Calculated properties

compound & space group & system & theory & result \\
\hline
Cr3Si-type Mo$_3$Sn & - & sodium substitutional on tin, 1 out of 8 & r²SCAN & unit cell dimension a 5.085 angstrom; average distance from the impurity site to the 12 nearest atoms 2.818 angstrom; change in average atomic volume -0.506 % \\
Na4NpO5 & I4/m & P substituting for O (6-fold site), 1 in 20 & PBEsol & unit cell dimension a 7.653 angstrom; unit-cell parameter c 4.721 angstrom; average distance from the impurity site to the 6 nearest atoms 2.590 angstrom; change in average atomic volume 6.327 % \\
K$_2$NiBr$_5$ & I4mm & - & PBEsol & unit cell dimension a 7.408 angstrom; unit-cell parameter c 8.924 angstrom \\
Mo5Ge3 & C2/c & Pb substituting for Mo (6-fold site), 1 in 20 & r²SCAN & unit cell dimension a 11.12 angstrom; cell parameter along the b axis 9.853 angstrom; unit-cell parameter c 5.171 angstrom; average distance from the impurity site to the 6 nearest atoms 2.784 angstrom; change in average atomic volume 3.436 % \\
rhombohedral bismuth ferrite & - & silicon substitutional on iron, 1 out of 6 & r²SCAN & unit cell dimension a 5.549 angstrom; unit-cell parameter c 13.71 angstrom; average distance from the impurity site to the 6 nearest atoms 1.827 angstrom; change in average atomic volume -2.152 % \\
WZrSe$_3$Te & P$\bar{3}$m1 & - & r2SCAN+rVV10 & unit cell dimension a 3.560 angstrom; unit-cell parameter c 26.67 angstrom \\
SnGe$_2$Se$_6$ & C2/c & - & HSE06 & unit cell dimension a 13.61 angstrom; cell parameter along the b axis 13.74 angstrom; unit-cell parameter c 6.325 angstrom; calculated density 4.586 g/cc; average nearest-neighbour interatomic distance 2.379 angstrom; conventional unit cell angle β 115.4 degrees \\
MgPb$_2$S$_2$Se & P$\bar{3}$m1 & - & r²SCAN & unit cell dimension a 4.067 angstrom; unit-cell parameter c 10.25 angstrom \\
La3Rh4Ga2 & C2/m & - & r²SCAN & unit cell dimension a 10.44 angstrom; cell parameter along the b axis 4.235 angstrom; unit-cell parameter c 8.663 angstrom; calculated density 8.454 g/cc; average nearest-neighbour interatomic distance 2.673 angstrom; conventional unit cell angle β 97.18 degrees \\
Ag3PSe4 & Pmn21 & Sn substituting for P, 1 in 4 & r²SCAN & unit cell dimension a 8.008 angstrom; cell parameter along the b axis 7.407 angstrom; unit-cell parameter c 6.721 angstrom; average distance from the impurity site to the 4 nearest atoms 2.535 angstrom; change in average atomic volume 2.216 % \\
CaAl$_2$SiO$_6$ & Cc & germanium substitutional on silicon, 1 out of 4 & r²SCAN & unit cell dimension a 9.679 angstrom; cell parameter along the b axis 8.640 angstrom; unit-cell parameter c 5.286 angstrom; average distance from the impurity site to the 4 nearest atoms 1.748 angstrom; change in average atomic volume 1.034 % \\
Ba$_2$Ag$_2$Se$_3$ & P$\bar{1}$ & - & r²SCAN & unit cell dimension a 4.415 angstrom; cell parameter along the b axis 8.476 angstrom; unit-cell parameter c 11.40 angstrom \\
CdHgSe2 & P1 & Au substituting for Hg (site 1 of 2), 1 in 8 & r²SCAN & unit cell dimension a 4.342 angstrom; cell parameter along the b axis 7.499 angstrom; unit-cell parameter c 7.531 angstrom; average distance from the impurity site to the 4 nearest atoms 2.585 angstrom; change in average atomic volume -0.975 % \\
BaSr$_2$GaO$_4$F & I4/mcm & germanium substitutional on gallium, 1 out of 4 & r²SCAN & unit cell dimension a 6.919 angstrom; unit-cell parameter c 11.50 angstrom; average distance from the impurity site to the 4 nearest atoms 1.926 angstrom; change in average atomic volume 1.052 % \\
SrInClBr2 & P21/m & - & HSE06 & unit cell dimension a 7.803 angstrom; cell parameter along the b axis 4.754 angstrom; unit-cell parameter c 9.606 angstrom \\
ordered Ba$_{0.5}$Ca$_{0.5}$AuAs & P$\bar{3}$m1 & - & r²SCAN & unit cell dimension a 4.494 angstrom; unit-cell parameter c 8.499 angstrom \\